First-principles data

crystal  case  method  remark  result
otherwise H-passivated Si(110) surface  reaction SiH2Cl2(g) → SiH2Cl* + Cl* (dissociative adsorption) at two bonded surface atoms (bare Si and bare Si), cell cross-section 1.25 nm² parallel to the surface  HSE06-D3(BJ)//r2SCAN+rVV10  r2SCAN+rVV10 missed its lab check on barriers  activation barrier from the adsorbed state 0.03 eV; ΔETS with reactants at infinite separation as reference -0.50 eV; reverse activation barrier Ea(rev) 1.96 eV; overall activation energy, largest rise from any state to a later one 0.03 eV
methyl-functionalized amorphous SiO₂ (model of SiOCH) with 2.8 Si-CH₃/nm² and 1.4 OH/nm²  reaction O-H* + SiCl4 → O-SiCl3* + HCl, cell footprint 1.45 nm²  rev-vdW-DF2//r2SCAN+rVV10  r2SCAN+rVV10 missed its lab check on barriers; one patch of a glass that a learned potential made; the slab may have a lower form  Ea from the adsorbed state 1.01 eV; ΔE‡ relative to the separated reactants 0.58 eV